[transition-state theory on HSE06-D3(BJ)//r2SCAN+rVV10 with a ωB97M-V cluster correction] α-cristobalite SiO2(101) with 4.9 single silanols per nm², reaction Zn-O-H* + ZnEt2 → Zn-O-ZnEt* + C2H6 (next cycle's ligand exchange; following O-H* + ZnMe2 → O-ZnMe* + CH4 and then O-ZnMe* + H2O → O-Zn(OH)* + CH4; the grafted Zn is bonded to one O and one OH of the surface), 1.63 nm² cell (remark: r2SCAN+rVV10 missed its lab check on barriers; a barrierless path may exist; the reference surface relaxed to a lower form): log10 surface reaction rate constant (s⁻¹, from the adsorbed state, 300 °C) = 2.2, log10 surface reaction rate constant (s⁻¹, from the adsorbed state, 400 °C) = 3.8
[a collision-limit estimate on CCSD(T)//PBE0-D3(BJ)] gas-phase reaction MoCl5(AsH3) → MoCl5 + AsH3 (remark: not checked against measurements; at the collision or kT/h limit): upper bound on log10(k∞/s⁻¹) at 300 °C = 13.1
[HSE06-D3(BJ)//r2SCAN+rVV10] otherwise H-covered InN(0001)-(2×2) N-adatom surface, reaction CH3* + H* → CH4(g) (recombinative desorption) at an adatom and the nearest rest atom (N-CH3 and In-H), 1.30 nm² cell (remark: not checked against measurements; a structure isn't fully relaxed): overall reaction energy, products separated = 1.73 eV, desorption energy of the gaseous product = 0.29 eV
[HISS] C (space group Fd-3m), W on C's site, net spin 1 μB at charge +1 and 2 μB at charge 0 (remark: such values missed their lab check): photoluminescence linewidth at 0 K for recombination of a conduction-band electron with the defect in charge state +1 = 0.20 eV, emission FWHM at 0 K for hole capture in charge state 0 = 0.16 eV
[DLPNO-CCSD(T)/CBS//B3LYP-D4 plus ωB97M-V/SMD solvation] the aqueous oxidation of the Si-H bond of Si(OH)3-H by H2O2 with F⁻, 3 further explicit waters, etchant at 1 mol/L, its parts already together, multistep oxidation (remark: this method missed its lab check): Δ‡G at 25 °C (greatest increase from the reactants or any preceding local minimum) = 90.3 kJ/mol, per-bond log10 TST rate (rate in s⁻¹) for 1 M preassociated etchant at T = 25 °C = -3.0
[HISS] 4H-carborundum, N at the C position next to a missing C atom, on the hexagonal site of C and the quasi-cubic site of C, net spin 1 μB at charge 0 and 0 μB at charge -1 (remark: such barriers missed their lab check, and real ones can be far lower): E_b,n (classical, CC diagram, q = 0 before capture) = 0.21 eV, electron capture barrier from Marcus theory (initial charge state 0) = 0.20 eV, Marcus barrier height for hole trapping at the defect with charge -1 = 1.53 eV
[r2SCAN+rVV10] initially bare Ir(100), after adsorbing 13.6 O per nm², 1.18 nm² cell (remark: from a provisional projection): ⟨ICOHP⟩ of intact Ir–Ir back bonds, before modification, surface Ir sites taking up 2 added O = -1.62 eV, ICOHP_avg,after of retained Ir–Ir back bonds for surface Ir coordinated by 2 added O = -1.32 eV
[r2SCAN+rVV10 on r2SCAN geometries] added Ni atom in a-Ta2O5, charge 0, mean over cells' lowest sites (remark: not checked against measurements; a learned potential made the glass): insertion energy relative to bulk Ni = 1.39 eV, insertion energy relative to an isolated Ni atom = -3.46 eV
[rev-vdW-DF2] cyclo[CCHCHCHCH] adsorbed on Al/Ru-terminated RuAl(110): net adsorbate charge (Bader partitioning of the electron density) = -0.60 e, ΔΦ_ads at an area of 1.01 nm² per adsorbate = -0.66 eV, ω_max of the adsorbate (harmonic) = 3132 cm^-1
[rev-vdW-DF2] β-Si3N4(0001) with NH2 and NH coverages of 6.0 and 6.0 nm⁻², band of the symmetric N-H stretch of NH2 bonded to Hf (the lower in wavenumber of 2 such; one mode per cell) at the reacting site before the step N-HfCl(NH2)2* + NH3 → N-Hf(NH2)3* + HCl (earlier: HfCl4 binds at N-H and loses Cl as HCl, then NH3 replaces the grafted group's Cl with NH2, releasing HCl (twice)), 1.5 nm² cell (remark: such values missed their lab check in r2SCAN+rVV10): harmonic wavenumber = 3323 cm^-1
[PBEsol on HSE06 geometries] SiO2 on polar GaN surfaces, N vacancy (charge +1; 3.9 Å into the GaN from the interface at the Ga face (0001) of GaN; nearest its centre are Ga at 1.9 Å, Ga at 1.9 Å and Ga at 2.0 Å) in a stack (remark: atoms' shifts narrowly missed their lab check; one small model of the interface): initial-state ΔBE(N 1s) due to the defect (avg. of 2 atoms, higher ΔBE of 2 site types 3.2 Å from defect center) = 0.55 eV, defect-induced initial-state Ga 2p CLS of a single atom at 3.2 Å from the centre of the defect = 0.40 eV, defect-induced initial-state N 1s CLS of a single atom at 3.3 Å from the centre of the defect = 0.56 eV
[r2SCAN on r2SCAN+rVV10 geometries] clean (001)-oriented C54 TiSi2 surface, surface Si atom (bonded to 2 Si and 3 Ti, and to O and C of the adsorbate; level with the adsorbate-free surface's top heavy atom; one of 2 alike) beside intact adsorbed Mo(CO)6, coverage 0.64 per nm² (remark: the thin slab distorts; the surface is metastable, as it has a lower form; at best metastable, as a reacted form is lower): ground-state q_Bader(Si) = 0.47 e, Bader atomic charge q(Si) in the core-hole final state, hole charge counted = -0.11 e, peak-to-peak variation of the initial-state silicon 2p3/2 shift among like atoms = 0.08 eV